First-principles data

PBE+D3(BJ) run on monoclinic gallium monotelluride in C2/m, two-dimensional crystal, 1 layer finished: formation enthalpy = -0.2 eV per atom
PBE run on diamond cubic Si in Fd-3m, (111) surface, 18.9 Å film, hydrogen-capped finished: surface formation energy with respect to the bulk and H2 molecules = 0.120 J/m²
r2SCAN+D3(BJ) run on AlGa2ScO6 in R3, neutral Al on the Sc site (Al_{Sc}), 40-atom cell, from the pure elements finished: ΔEf = 1.5 eV
PBE run on SbAsTa2O8 in Pnn2 (remark: doubtful) finished: electron effective mass m* = 1.23 mₑ
LDA run on Al5Cu2Ni2Pt in P3m1, neutral Ni interstitial (Ni_{i}), 30-atom cell finished: largest host-atom relaxation distance = 0.560 Å
WC run on PtSnS4 in P2/m, two-dimensional crystal, 1 layer finished: ionization energy = 6.1 eV
LDA run on C15 Ir2Y, Pd substitutional on Ir (Pd_{Ir}), 1 in 16 finished: density of states within about 0.4 eV of the Fermi energy = 0.697 states/eV per atom
PBE run on MoP in P-6m2, (11-20) surface, 4.8 Å film finished: work function φ = 4.7 eV
PBE run on B-type scandium sesquioxide, neutral O-site vacancy (V_{O}) (site 4 of 5), 30-atom cell, O-rich finished: ΔEf = 6.0 eV
PBEsol run on Ni4Si3Ge in Pm finished: formation enthalpy = -0.5 eV per atom
r2SCAN+SOC run on W3Mo5N8 in Cm finished: density of states within about 0.4 eV of the Fermi energy = 0.346 states/eV per atom
PBE run on Ge8Te5Se3, two-dimensional crystal finished: formation enthalpy = -0.1 eV per atom
SevenNet-0 (machine-learned potential) run on Ge2SSe3, neutral Se-site vacancy (V_{Se}) (site 1 of 3) in a sheet, 36-atom cell, from the pure elements finished: ΔEf = 0.2 eV
PBEsol run on Pt4SiGe3 in Pm finished: density = 13.43 g/cm^3, mean NN distance = 2.466 Å, cell length a = 5.713 Å, lattice constant b = 3.669 Å, c-axis lattice parameter = 6.054 Å, β (conventional cell) = 90.18 deg
MS2 run on 3R-molybdenum(IV) selenide in R3m, two-dimensional crystal, 2 layers (remark: doubtful) finished: electron affinity = 4.0 eV
PBEsol run on Ta3CN2(010) surface in Amm2, 18.3 Å film finished: density of states within about 0.2 eV of the Fermi energy = 0.357 states/eV per atom